DFT results

an O vacancy near the interface of monoclinic HfO2(001) on amorphous SiO2 (0.8 Å into the monoclinic HfO2 from interface 2, total charge 0, reaction: among the atoms of the O vacancy + H2, a step that forms Hf-H) was studied in RPBE (remark: one path at one site in one model; the start was held apart, and is no minimum; not checked against measurements), where its energy of the initial state relative to the neutral site alone and H2 in the gas equals 0.34 eV.